First-principles data

| Formula | Case | Theory | Result |
|---|---|---|---|
| sphalerite-type GaN with Li and Hf occupying 8.33% and 16.7% of the cation sublattice, respectively | zero stress, one Ga36Hf8Li4N48 special quasirandom structure (SQS) | r²SCAN+rVV10 | effective coordination number of Ga 3.9; mean bond length of Ga 1.950 Å; effective coordination number of Li 3.8; mean bond length of Li 2.044 Å; effective coordination number of Hf 3.9; mean bond length of Hf 2.036 Å |
| zinc blende GaN with Sr on 12.5% of the cation sites and Hf on 12.5% of the cation sites | stress-free, one quasi-random Ga36Sr6Hf6N48 cell | r²SCAN+rVV10 | effective coordination number of Ga 3.9; mean bond length of Ga 1.966 Å; effective coordination number of Hf 3.9; mean bond length of Hf 2.043 Å; effective coordination number of Sr 4.0; mean bond length of Sr 2.396 Å |